Simulation summary

transition-state theory on HSE06-D3(BJ)//r2SCAN+rVV10 gives the reaction GaCl2* → GaCl* + Cl* (decomposition of an adsorbed fragment; the group's Cl moves to a surface N atom that is two bonds from its site, and its Ga atom bonds to a surface Ga atom that is three or more bonds from its site) at two bonded surface atoms (Ga-H and N-GaCl2) on otherwise clean GaN(10-10) (1.32 nm² cell) (remark: r2SCAN+rVV10 missed its lab check on barriers; a higher saddle may lie on the way; a spin crossing wasn't calculated; the surface rearranged as it relaxed) a log₁₀ of the first-order rate constant for barrier crossing at 700 °C, in s⁻¹ of -2.4, a log₁₀ of the first-order rate constant for barrier crossing at 900 °C, in s⁻¹ of 0.3 and a log₁₀ of the first-order rate constant for barrier crossing at 1100 °C, in s⁻¹ of 2.2.
transition-state theory on rev-vdW-DF2//r2SCAN+rVV10 predicts that the etch step (*Si)SiF3 + Br(g) → *Si• + SiBrF3(g) (Br• breaking the last Si-Si back bond; once the site has reacted with 2 F2) on Si(110), with one F on each top Si atom (1.25 nm² cell) (remark: r2SCAN+rVV10 missed its lab check on barriers; a lower path may exist; semilocal DFT tends to lower or remove radicals' barriers) has a log10 of the rate constant (s⁻¹) from the adsorbed state at 25 °C of 7.6 and a log10 of the rate constant (s⁻¹) from the adsorbed state at 250 °C of 9.6.
transition-state theory on rev-vdW-DF2//r2SCAN+rVV10 predicts that the etch step *InF + HF(g) → *InF-F + H (on 1 P), where F is shared with In (HF splitting its H-F bond; once the site has reacted with 1 HF) on clean InP(110) (1.47 nm² cell) (remark: not checked against measurements; a barrierless path may exist; a higher saddle may lie on the way; a lower path may exist) has a log10 of the rate constant (s⁻¹) from the adsorbed state at 25 °C of 3.9, a log10 of the rate constant (s⁻¹) from the adsorbed state at 250 °C of 8.1 and a log10 of the rate constant (s⁻¹) from the adsorbed state at 600 °C of 10.4.
transition-state theory on r2SCAN+rVV10 gives the reaction Si-H* + Si2Cl6 → Si-Si(SiCl3)Cl2* + HCl (ligand exchange on a hydrogen-ended surface; SiCl3 = trichlorosilyl) on H/Si0.5Ge0.5(100)-(2×1) with 1 H on every dimer atom (1.22 nm² cell) (remark: not checked against measurements; one random arrangement of the alloy) a log10 of the rate constant in s⁻¹ from the adsorbed state at 300 °C of -2.6 and a log10 of the rate constant in s⁻¹ from the adsorbed state at 400 °C of -0.2.